Calculated properties

hexagonal PrBr₃(101̄0)/rhombohedral RbSmS₂(101̄4) junction; r2SCAN+rVV10; work of separation 0.33 J m-2; minimum distance across the interface d_min 2.86 Å; dipole-induced potential shift at the interface 1.27 eV